Calculated properties

formula  system  functional  remark  magnitude of the vacuum-level step across the film [eV]
a free-standing (010) film of 6 cation layers cut from monoclinic (P21/c) Hf0.5Zr0.5O2  Hf and Zr in alternate planes, at +3% biaxial strain, bare  r²SCAN on r²SCAN+rVV10 geometries  not checked against measurements  0.01